Calculated properties

crystal  symmetry  system  theory  κ_L along a in a single 100 nm grain [W/m-K]  b-axis κ_ph within one 100 nm crystallite [W/m-K]  intragrain lattice thermal conductivity along c for a grain size of 100 nm [W/m-K]
In2BaTe2S2  Cccm  300 K  r²SCAN+rVV10  1.6  0.86  0.72